DFT results

Formula	Space group	Case	Theory	H-Sn bond distance at the defect in the 72-site cell with one k-point [Å]	Total spin moment m_spin [Bohr magnetons]
wurtzite GaN	P63mc	Sn on Ga's site next to interstitial H, charge 0, Cs symmetry	r2SCAN	1.823	0